* Cu2InZr in #194: DFT-r2SCAN ε′(633 nm) 8.8, imaginary part of the dielectric function at 633 nm 29